First-principles data

Task: estimate the DFT (r2SCAN) result for an O atom (bonded to 2 In and 1 Ga; 3.97 Å from the defect) at an O vacancy (charge +2; the missing O was bonded to 4 In; nearest metals In at 2.2 Å, In at 2.3 Å, In at 2.3 Å, In at 2.5 Å and In at 3.6 Å) in amorphous In-Ga-O with In:Ga = 2:1 (remark: not checked against measurements; a learned potential made the glass; without the cell's charged background, about 0.2 eV higher per unit of positive charge; with the core hole its sign may differ).
Answer: initial-state chemical shift of the O 1s binding energy from its mean in the defect-free film 0.14 eV and initial-state O 1s core-level binding energy shift relative to the same atom in the defect-free structure -0.13 eV

Task: estimate the DFT (r2SCAN) result for an O atom (bonded to 1 In and 2 Ga; 2.66 Å from the defect) at an O vacancy (charge +2; the missing O was bonded to 2 In and 1 Ga; nearest metals In at 2.1 Å, In at 2.4 Å, Ga at 2.8 Å, Ga at 3.1 Å and Zn at 3.3 Å) in amorphous In-Ga-Zn oxide (In:Ga:Zn = 2:3:1) (remark: not checked against measurements; a learned potential made the glass; includes a lasting rearrangement of the glass; without the cell's charged background, about 0.2 eV higher per unit of positive charge; with the core hole its sign may differ).
Answer: initial-state chemical shift of the O 1s binding energy from its mean in the defect-free film 0.15 eV and initial-state O 1s core-level binding energy shift relative to the same atom in the defect-free structure 0.22 eV

Task: estimate the DFT (r2SCAN) result for an O atom (bonded to 2 In and 1 Ga; 3.93 Å from the defect) at interstitial H (charge -1; as H on metal; nearest metals In at 1.8 Å, Ga at 2.9 Å, Ga at 3.0 Å, Ga at 3.2 Å and Ga at 3.3 Å) in amorphous In-Ga-O with In:Ga = 1:1 (remark: not checked against measurements; a learned potential made the glass; usually not the lowest form at this charge; without the cell's charged background, about 0.2 eV higher per unit of positive charge; with the core hole its sign may differ).
Answer: initial-state chemical shift of the O 1s binding energy from its mean in the defect-free film 0.32 eV and initial-state O 1s core-level binding energy shift relative to the same atom in the defect-free structure 0.04 eV

Q: What does DFT (r2SCAN) give for an O atom (bonded to 3 Ga; 3.75 Å from the defect) at an O vacancy (charge +2; the missing O was bonded to 3 Ga; nearest metals Ga at 2.4 Å, Ga at 2.7 Å, Ga at 2.9 Å, Ga at 3.3 Å and Ga at 3.5 Å) in amorphous mixed oxide of indium, gallium and zinc in the atomic proportions 1:4:1 (remark: not checked against measurements; a learned potential made the glass; without the cell's charged background, about 0.2 eV higher per unit of positive charge; with the core hole its sign may differ)?
A: The initial-state chemical shift of the O 1s binding energy from its mean in the defect-free film is 0.68 eV and the initial-state O 1s core-level binding energy shift relative to the same atom in the defect-free structure is 0.05 eV.

Task: estimate the DFT (r2SCAN) result for an O atom (bonded to 2 In and 2 Ga; to 1 In and 2 Ga without the defect; 3.66 Å from the defect) at interstitial H (charge -1; as a hydroxyl; nearest metals Ga at 2.5 Å, Ga at 2.6 Å, Ga at 2.8 Å, Ga at 3.0 Å and Ga at 3.2 Å) in amorphous In-Ga oxide (In:Ga = 1:5) (remark: not checked against measurements; a learned potential made the glass; metals trap two of the electrons, and in HSE06 such forms are almost never as stable as charge +1; includes a lasting rearrangement of the glass; without the cell's charged background, about 0.2 eV higher per unit of positive charge; with the core hole its sign may differ).
Answer: initial-state chemical shift of the O 1s binding energy from its mean in the defect-free film -0.65 eV and initial-state O 1s core-level binding energy shift relative to the same atom in the defect-free structure -0.32 eV

Q: What does DFT (r2SCAN) give for an O atom (bonded to 1 Ga and 2 Zn; 2.58 Å from the defect) at interstitial H (charge -1; as H on metal; nearest metals Zn at 1.6 Å, Zn at 2.0 Å, Zn at 3.2 Å, Ga at 3.2 Å and Zn at 3.5 Å) in amorphous Ga-Zn-O with Ga:Zn = 1:1 (remark: not checked against measurements; a learned potential made the glass; usually not the lowest form at this charge; without the cell's charged background, about 0.2 eV higher per unit of positive charge; with the core hole its sign may differ)?
A: The initial-state chemical shift of the O 1s binding energy from its mean in the defect-free film is -0.54 eV and the initial-state O 1s core-level binding energy shift relative to the same atom in the defect-free structure is -0.17 eV.

Task: estimate the DFT (r2SCAN) result for an O atom (bonded to 3 In and 1 Zn; 3.23 Å from the defect) at an O vacancy with one H 3.3 Å away (charge -1; as H on metal; the missing O was bonded to 2 Ga and 1 Zn; the metals nearest to the vacant site are Ga at 1.6 Å, In at 2.0 Å, Ga at 2.2 Å, Zn at 3.3 Å and In at 3.7 Å) in amorphous mixed oxide of indium, gallium and zinc in the atomic proportions 10:1:1 (remark: not checked against measurements; a learned potential made the glass; it may ionize in a larger cell; metals trap two of the electrons, and in HSE06 such forms are almost never as stable as charge +1; includes a lasting rearrangement of the glass; without the cell's charged background, about 0.2 eV higher per unit of positive charge; with the core hole its sign may differ).
Answer: initial-state chemical shift of the O 1s binding energy from its mean in the defect-free film 0.14 eV and initial-state O 1s core-level binding energy shift relative to the same atom in the defect-free structure 0.04 eV